Simulation summary

| Formula | System | Theory | Remark | Result |
|---|---|---|---|---|
| undercoordinated Si atom with three O neighbours near the interface in model 3 of SiO2 on Si(001) | 3.6 Å into the amorphous SiO2 from interface 2, total charge 0, reaction: Si-H + HF → Si-F + H2 | RPBE + transition-state theory with a kT/h prefactor | one path at one site in one model; more than one step, with one saddle converged; not checked against measurements | log10 of the zero-point-corrected forward rate per second (at 125 °C) -5.1; log10 of the zero-point-corrected forward rate per second (at 400 °C) 2.5; log10 of the zero-point-corrected reverse rate per second (at 125 °C) -18.2; log10 of the zero-point-corrected reverse rate per second (at 400 °C) -5.2 |
| gas-phase dissociative ionization e⁻ + Al(CH2Ph)Cl2 → Al(CH2Ph)Cl + Cl⁺ + 2 e⁻ | - | PBE0-D3(BJ)//ωB97X-D3(BJ) | not checked against measurements | thermochemical threshold energy at 0 K 17.90 eV |
| individual Cu atom on the (110) surface of Mo | - | transition-state theory on RPBE with r2SCAN+rVV10's prefactor | the same calculation in r2SCAN+rVV10 missed its lab check on barriers | rate per path of hopping in the easiest direction (25 °C) 3.4e+08 s⁻¹; rate per path of hopping in the easiest direction (100 °C) 1.7e+09 s⁻¹; rate per path of hopping in the easiest direction (250 °C) 1.1e+10 s⁻¹; rate per path of hopping in the easiest direction (400 °C) 3e+10 s⁻¹ |
| β-Si3N4(0001) with 6.0 NH2/nm² and 6.0 NH/nm² | band of the umbrella of CH3 bonded to C (mixed with the wag of CH2 bonded to C and N; 4 modes per cell) at the reacting site after the step N-H* + Hf(NEtMe)4 → N-Hf(NEtMe)3* + HNEtMe, 1.5 nm² per periodic cell | DFT-PBEsol | such values missed their lab check in r2SCAN+rVV10; the product may have lower forms | harmonic wavenumber (intensity-weighted mean) 1318 cm-1 |
| *CH2C(CH2)CHO → *CH2C(CH2)CO + *H over Ru(10-11) | - | optB88-vdW//rev-vdW-DF2 | not checked against measurements | reaction energy (each species adsorbed separately) -0.11 eV |
| initially bare AlN(10-10), after adsorbing 8.6 Cl per nm² | reaction 1/2 Cl2(g) → Cl(surface), 0.93 nm² cell | rev-vdW-DF2//r2SCAN+rVV10 | not checked against measurements; a rebuilt layer, which a real surface needn't reach | mean reaction energy (from zero up to this coverage) -1.52 eV; mean reaction energy (from 6.5 per nm² up to this coverage) 0.38 eV |
| Si(100)-(2×1), with one NH2 and one H on each dimer, and every NH2 on the same side of the row | Hf atom (in Cl3Hf; bonded to 3 Cl, and to 2 N of the surface) of the adsorbed product of the step N-H* + HfCl4 → N-HfCl3* + HCl, coverage 0.85 per nm² | r2SCAN on r2SCAN+rVV10 geometries | the product may have lower forms | Bader charge of Hf (ground state) 2.37 e |
| reaction Al(CH3CH(CH3)O)(N(CH3)2)* → Al(N(CH3)2)* + CH3CH(CH3)O* on Al-terminated γ-TiAl(110) | - | r2SCAN+rVV10//rev-vdW-DF2 | this method puts whole depositions too far uphill; the slab's lower magnetic state isn't used | reaction energy (each species adsorbed separately) 0.61 eV |
| gas-phase dissociative electron attachment e⁻ + Si(CH2Ph)(OMe)3 → Si(CH2Ph)(OMe)2⁻ + OCH3 | - | PBE0-D3(BJ)//ωB97X-D3(BJ) | not checked against measurements | thermochemical threshold energy at 0 K 3.60 eV |
| Pca2₁ Hf0.5Zr0.5O2 with Sc on 3.12% and Ta on 3.12% of the cation sites | cell and ions relaxed to zero stress, single Hf15Zr15ScTaO64 SQS cell | DFT-r2SCAN | not checked against measurements | lattice constant a 5.262 Å; lattice constant b 5.044 Å; lattice constant c 5.074 Å |
| single Mo-for-Ni substitution 3.3 Å under the mixed Ni–Si termination of NiSi(010) | indexed with b < a < c | RPBE on rescaled rev-vdW-DF2 geometries | the same calculation in rev-vdW-DF2 missed its lab check on pure metals | substitution energy (Mo taken from solid Mo, Ni returned to ferromagnetic solid Ni) 1.41 eV; segregation energy (from the like site 5.0 Å deep, negative if this site is favored) -0.14 eV |
| amorphous Al2O3 with 7.2 OH/nm² | H2O adsorbed on a full inhibitor layer of (dimethylamino)trimethylsilane (bound by SiMe3(NMe2) + H* → SiC3H9* + C2H7N; 2.7 per nm²), in-plane cell area 1.11 nm² | transition-state theory on ωB97M-V//r2SCAN+rVV10 | r2SCAN+rVV10 missed its lab check on layers' densities and losses; one patch of a glass that a learned potential made; the slab has a lower form | Arrhenius activation energy of molecular desorption (250 °C) 0.78 eV; log10 of the rate constant of molecular desorption in s⁻¹ (150 °C) 7.3; log10 of the rate constant of molecular desorption in s⁻¹ (250 °C) 9.1; log10 of the rate constant of molecular desorption in s⁻¹ (350 °C) 10.3; log10 of the rate constant of molecular desorption in s⁻¹ (450 °C) 11.2 |